Compound	Space group	Case	Method	Remark	Result
Mg₂VNi₉	No. 123	substitutional Ti on the vanadium site (Ti(V)), 1 in every 4 substituted	GAM	doubtful: the average over energy may be far from the value at the Fermi level itself, and can even change the other way	density of states within about 0.4 eV of the Fermi level 1.288 states/eV per atom
Cr2Co2Ni3Pt	Fmmm	-	HSE06	doubtful: the cell isn't fully relaxed	density of states within about 0.4 eV of the Fermi level 0.374 states/eV per atom; spin polarisation near the Fermi level 5.84 %; largest spin moment on one atom 3.613 μB
Mn₃Sn₂Se₂	No. 166	-	MS-B86bl	-	density of states within about 0.4 eV of the Fermi level 0.489 states/eV per atom; spin polarisation near the Fermi level -6.75 %; largest spin moment on one atom 2.017 μB
Ba2Rh5Ge4	Fmmm	neutral Ge vacancy, 33-atom cell	HSE12s	-	density of states within about 0.4 eV of the Fermi level 0.306 states/eV per atom
HfZr₅GaSb₂	No. 38	-	optB86b-vdW	-	density of states within about 0.4 eV of the Fermi level 0.483 states/eV per atom
Sr₂Pd₃	No. 15	substitutional Ta on the Sr site (Ta(Sr)), 1 in every 12 substituted	r²SCAN	-	density of states within about 0.4 eV of the Fermi level 0.401 states/eV per atom
Co₃Si	No. 221	-	PBEsol	-	density of states within about 0.4 eV of the Fermi level 1.455 states/eV per atom; spin polarisation near the Fermi level -26.38 %; largest spin moment on one atom 0.389 μB
ordered Hf₀.₅Ti₀.₅Si₂	No. 51	-	r²SCAN	-	density of states within about 0.4 eV of the Fermi level 0.250 states/eV per atom
LiRaAgAs₂	No. 119	substitutional Pb on the As site (Pb(As)), 1 in every 10 substituted	HSE06	-	density of states within about 0.4 eV of the Fermi level 0.152 states/eV per atom
Ti₈C₄NO₃	No. 166	-	HSE06	-	density of states within about 0.4 eV of the Fermi level 0.295 states/eV per atom; shear modulus (Hill average) 169.7 GPa; Young's modulus (Hill average) 417.8 GPa; elastic constant C11 489.0 GPa; elastic constant C12 152.7 GPa; elastic constant C13 141.7 GPa
NiPtBi₂	No. 164	-	WC	-	density of states within about 0.4 eV of the Fermi level 0.567 states/eV per atom
MnCo₂Ga₄	No. 123	-	PBEsol	-	density of states within about 0.4 eV of the Fermi level 0.615 states/eV per atom; largest spin moment on one atom 2.085 μB
AuCu₄Sn₃	No. 25	substitutional Zn on the Au site (Zn(Au)), 1 in every 4 substituted	vdW-DF-cx	-	density of states within about 0.4 eV of the Fermi level 0.383 states/eV per atom
MoPtNi₂	No. 62	neutral vacant Ni site (Va(Ni)) (site 1 of 2), 32-atom host supercell	HSEsol	-	density of states within about 0.4 eV of the Fermi level 0.532 states/eV per atom
SrNiO₃	No. 221	substitutional Zn on the Ni site (Zn(Ni)), 1 in every 8 substituted	AM05	doubtful	density of states within about 0.4 eV of the Fermi level 1.035 states/eV per atom; spin polarisation near the Fermi level -39.67 %; net spin moment of the cell 7.259 μB; largest spin moment on one atom 0.365 μB
MgAu₁₄Al	No. 123	neutral vacant Au site (Va(Au)) (site 3 of 5), 32-atom host supercell	r²SCAN	-	density of states within about 0.4 eV of the Fermi level 0.294 states/eV per atom
Ag2CuSnSe4	I-4	Au substituting for Cu, 1 in 4	LDA	-	density of states within about 0.4 eV of the Fermi level 0.526 states/eV per atom
Ti₄Si₂CN	No. 164	-	r²SCAN	-	density of states within about 0.4 eV of the Fermi level 0.394 states/eV per atom
HfRh₂Cu	No. 123	neutral Hf-on-Cu antisite defect (Hf(Cu)), 32-atom host supercell	r²SCAN	-	density of states within about 0.4 eV of the Fermi level 0.466 states/eV per atom
Ta2MoAlN2	P4/nmm	Zn substituting for Al, 1 in 8	HSE06	-	density of states within about 0.4 eV of the Fermi level 0.222 states/eV per atom
ordered Hf₀.₅Zr₀.₅SeTe	No. 164	-	MS-B86bl	-	density of states within about 0.4 eV of the Fermi level 0.193 states/eV per atom
Ti2Mo2SSe7	P3m1	-	r2SCAN+D3(BJ)	-	density of states within about 0.4 eV of the Fermi level 0.267 states/eV per atom
Co₃NiSi₈	No. 123	-	r2SCAN+SOC	-	density of states within about 0.4 eV of the Fermi level 0.262 states/eV per atom
NbWCo₆	No. 187	neutral interstitial C (Cᵢ), 24-atom host supercell	HSE03	-	density of states within about 0.4 eV of the Fermi level 0.352 states/eV per atom; spin polarisation near the Fermi level 19.99 %; net spin moment of the cell 14.14 μB; largest spin moment on one atom 1.327 μB
Mg₃Y₂Co₂	No. 10	-	PBEsol	-	density of states within about 0.4 eV of the Fermi level 0.853 states/eV per atom
CaYSe₂	No. 123	substitutional S on the Se site (S(Se)) (next to 4 Ca and 2 Y), x_S = 12.5%	rMS-RPBEl	-	density of states within about 0.4 eV of the Fermi level 0.312 states/eV per atom
La₃Au₂Ag₃	No. 189	-	HSEsol	-	density of states within about 0.4 eV of the Fermi level 0.612 states/eV per atom
Ta₂Nb₄As₃P₃	No. 8	-	HSE06	-	density of states within about 0.4 eV of the Fermi level 0.170 states/eV per atom
Mg₂ScZn	No. 139	-	optB88-vdW	-	density of states within about 0.4 eV of the Fermi level 0.536 states/eV per atom
AuAg₄Sn	No. 6	-	HSE06	-	density of states within about 0.4 eV of the Fermi level 0.211 states/eV per atom
W3Mo8	C2/m	Re substituting for Mo (site 4 of 4), 1 in 24	r²SCAN	-	density of states within about 0.4 eV of the Fermi level 0.567 states/eV per atom
Ca₄RhAg₃	No. 166	neutral vacant Ca site (Va(Ca)) (next to 5 Ag, 6 Ca and 3 Rh), 32-atom host supercell	r²SCAN	-	density of states within about 0.4 eV of the Fermi level 0.428 states/eV per atom